DFT results

Crystal	Symmetry	Case	Functional	Longest Mo bond length in the first coordination shell [Å]	Perpendicular strain ε⊥ along the (100) normal [%]
molybdenum diphosphide	No. 36	-1% biaxial strain in the (100) plane	r²SCAN	2.490	0.625